{"formula": "gas-phase dissociation SnMe(NH2) → Sn(NH2) + CH3", "xc": "r²SCAN-D4//ωB97X-D3(BJ)", "remark": "not checked against measurements", "BDE at 0 K [eV]": 2.26}
{"formula": "gas-phase dissociation Me2S2 → CH3SSCH2 + H", "case": "parent molecule: dimethyl disulfide", "xc": "r²SCAN-D4//ωB97X-D3(BJ)", "remark": "not checked against measurements", "BDE at 0 K [eV]": 3.83}
{"formula": "unimolecular decomposition of LuOCl(g) to LuO(g) and Cl(g)", "xc": "B2GP-PLYP-D3(BJ)//ωB97X-D3(BJ)", "remark": "not checked against measurements", "BDE at 0 K [eV]": 4.35}
{"formula": "gas-phase dissociation ScEtCl2 → ScEtCl + Cl", "xc": "CCSD(T)//ωB97X-D3(BJ)", "remark": "not checked against measurements", "BDE at 0 K [eV]": 5.51}
{"formula": "dissociation of gaseous C3H6 into C2H3 and CH3", "case": "parent molecule: propene", "xc": "PBE0-D3(BJ)//ωB97X-D3(BJ)", "remark": "not checked against measurements", "BDE at 0 K [eV]": 4.24}
{"formula": "gas-phase dissociation Pd(acac)2 → Pd(acac) + acac", "case": "acac: acetylacetonato", "xc": "ωB97M-V//ωB97X-D3(BJ)", "remark": "not checked against measurements", "BDE at 0 K [eV]": 3.32}
{"formula": "the gas-phase dissociation ReO(NMe2) → Re(NMe2) + O", "xc": "r²SCAN-D4//ωB97X-D3(BJ)", "remark": "not checked against measurements", "BDE at 0 K [eV]": 7.41}
{"formula": "unimolecular decomposition of Mg(CF3)Cl(g) to Mg(CF3)(g) and Cl(g)", "xc": "CCSD(T)//ωB97X-D3(BJ)", "remark": "not checked against measurements", "BDE at 0 K [eV]": 4.75}
{"formula": "dissociation of gaseous Ni(CO)3(PF3) into Ni(CO)2(PF3) and CO", "xc": "ωB97M-V//ωB97X-D3(BJ)", "remark": "not checked against measurements", "BDE at 0 K [eV]": 1.11}
{"formula": "unimolecular decomposition of SiCl2I2(g) to SiCl2I(g) and I(g)", "xc": "r²SCAN-D4//ωB97X-D3(BJ)", "remark": "not checked against measurements", "BDE at 0 K [eV]": 2.85}
{"formula": "gas-phase dissociation (CH2SiCl2)2 → C2H4Cl3Si2 (SMILES Cl[Si]1C[Si](Cl)(Cl)C1) + Cl", "case": "parent molecule: 1,1,3,3-tetrachloro-1,3-disilacyclobutane", "xc": "PBE0-D3(BJ)//ωB97X-D3(BJ)", "remark": "not checked against measurements", "BDE at 0 K [eV]": 4.66}
{"formula": "gas-phase dissociation WCp(NO) → WCp + NO", "xc": "r²SCAN-D4//ωB97X-D3(BJ)", "remark": "not checked against measurements; a ground state's spin is unsure; a structure keeps a stray imaginary mode", "BDE at 0 K [eV]": 4.29}
{"formula": "the gas-phase dissociation IrCp(C2H4)(CO) → IrCp(C2H4) + CO", "xc": "r²SCAN-D4//ωB97X-D3(BJ)", "remark": "not checked against measurements", "BDE at 0 K [eV]": 2.95}
{"formula": "gas-phase dissociation InCl3(NMe3) → InCl3 + NMe3", "xc": "r²SCAN-D4//ωB97X-D3(BJ)", "remark": "not checked against measurements", "BDE at 0 K [eV]": 1.55}
{"formula": "gas-phase dissociation ScCl2(SMe) → ScCl(SMe) + Cl", "xc": "r²SCAN-D4//ωB97X-D3(BJ)", "remark": "not checked against measurements", "BDE at 0 K [eV]": 5.40}
{"formula": "unimolecular decomposition of ClOF(g) to ClO(g) and F(g)", "xc": "ωB97M-V//ωB97X-D3(BJ)", "remark": "not checked against measurements", "BDE at 0 K [eV]": 1.53}